## monoclinic ordered TiSi₀.₅Ge₀.₅(010) surface (space group #11), 3.6 Å slab
PBEsol results
work function Φ: 4.20 eV

## tetragonal gold monobromide (space group #138), 2D slab, thickness 1 layer
r2SCAN+D3(BJ) results
remark: doubtful
conduction-band effective mass: 1.80 m_e

## PtNiGe (space group Pmmn)
PET-MAD-S 1.6 (machine-learned potential) results
atomic volume: 13.9 Å³/atom

## NaSi2N3 (space group Cmc21), (110) surface, 14.3 Å film
HSE06@PBE results
E_vac − E_VBM: 5.34 eV

## trigonal CdHgS₄Zn₂ (space group #156), manganese atom occupying a zinc lattice site (site 2 of 2), 1 in every 8 substituted
r2SCAN results
net spin magnetization integrated over the cell: 5 Bohr magnetons
largest on-site spin moment: 4.213 Bohr magnetons

## monoclinic Al₂As₂GaSb(010) surface (space group #8), 4.2 Å slab
PBE results
mean nearest-neighbour (NN) spacing: 2.470 Å
distance between the top and bottom atomic planes of the slab: 3.019 Å
minimum nearest-neighbour distance: 2.421 Å

## tetragonal Al₂Ga₃InN₆ (space group #115), scandium atom occupying an indium lattice site, 1 in every 4 substituted
revPBE results
remark: doubtful: it includes the strain energy of another functional's geometry
energy of substitution: -3.78 eV

## A15 Mo3Si (space group Pm-3n), neutral Si vacancy, 32-atom cell, Si-rich
PET-OMAD-S (machine-learned potential) results
ΔEf: 4.26 eV

## rutile TiO2 (space group P42/mnm), (101) surface, 5.0 Å film
PBE results
computed Eg: 2.52 eV
measured: bulk TiO2 (rutile, P42/mnm): band gap 3.0 eV (direct)

## tetragonal niobium phosphide (space group #109), selenium atom occupying a phosphorus lattice site, 25% Se doping
BLYP results
computed energy gap between occupied and unoccupied states: 0.000 eV

## chalcopyrite-type zinc tin antimonide, aluminum atom occupying a tin lattice site, 12.5% Al doping
PBEsol results
remark: doubtful: the k-mesh, or the interpolation on it, may be too coarse
length of lattice vector a: 6.305 Å
unit-cell parameter c: 12.35 Å
atomic volume change ΔΩ/Ω0: -1.285 %

## Ga3P2As (space group P3m1), neutral Ga vacancy (next to 1 As and 3 P), 24-atom cell, from the pure elements
PBE+D3(BJ) results
remark: doubtful: it includes the strain energy of another functional's geometry
ΔEf: 3.66 eV